First-principles data

According to RPBE ΔSCF on r2SCAN+rVV10 geometries, a surface Co atom (bonded to 9 Co, and to Ga of the adsorbate; level with the adsorbate-free surface's top heavy atom; one of 2 alike) beside intact adsorbed GaMe3 on uncovered (0001) face of cobalt (coverage 1.19 × 10¹⁴ cm⁻²) (remark: its lab check passed, but had no case like this; its calibration, in a metal, may not carry over; at best metastable, as a reacted form is lower; about the mean of a spin-split line) has a core-level Co 2p3/2 binding energy (from the Fermi level, calibrated to one measured line) of 778.15 eV.